| Compound | Symmetry | Theory | Cell volume per atom [Å³ per atom] |
|---|---|---|---|
| Li3PS4 | Cm | r²SCAN | 19.9 |
| intermetallic Ti2MoAl | Fm-3m, #225 | r²SCAN | 15.9 |